First-principles data

compound, symmetry, system, theory, remark, result
ordered Zr₀.₂₅Ti₀.₇₅N, "Pm-3m, #221", dilute Al solute, r2SCAN, it replaces Zr; with a chemical potential of -2.88 eV for the replaced atom, heat of solution from its element -1.83 eV
α-quartz SiO₂, -, Mg_Si–Hᵢ, r2SCAN, the host may rearrange around Mg_Si–H_i(+1); the host may rearrange around Mg_Si(0), binding energy (positive if they attract) (Mg_Si(0) + H_i(+1) → Mg_Si–H_i(+1)) 1.45 eV